Calculated properties

Formula  System  Functional  Result
reactant complex of the gas-phase ligand exchange Ga(CH3)3 + Si(CH3)3(N(CH3)2) → Ga(N(CH3)2)(CH3)2 + Si(CH3)4  S = 0  ωB97X-D3(BJ)  Si-C distance (bond that the reaction forms) 3.67 Å; Si-C Mayer bond order (bond that the reaction forms) 0.03
first transition state in the aqueous cleavage of the Si-C bond of Si(OH)3-C6H5 (a cluster model of a low-k film, as made or after a plasma) by HF2⁻  3 further explicit waters, etchant at 1 mol/L, associative path; at this point: Si-F forms  B3LYP-D4/C-PCM  Si-C distance (bond to the leaving group) 1.855 Å; magnitude of the imaginary frequency 168 cm-1; Si-F distance (forming bond) 2.272 Å; angle between the forming bond and the bond to the leaving group 84 degrees
second transition state in the aqueous cleavage of the Si-C bond of SiF3-CH2F (a cluster model of a low-k film, as made or after a plasma) by F⁻  3 further explicit waters, etchant at 1 mol/L, associative path; at this point: Si-O forms  B3LYP-D4/C-PCM  Si-C distance (bond to the leaving group) 1.905 Å; magnitude of the imaginary frequency 69 cm-1; Si-O distance (forming bond) 2.787 Å; angle between the forming bond and the bond to the leaving group 77 degrees
product complex of the gas-phase ligand exchange Ru(CH2CHCH2)2(cod) + SiH2Cl2 → Ru(CH2CHCH2)(cod)Cl + SiH2ClCH2CHCH2  singlet; cod: 1,5-cyclooctadiene  ωB97X-D3(BJ)  Si-C distance (bond that the reaction forms) 1.86 Å; Si-C Mayer bond order (bond that the reaction forms) 1.07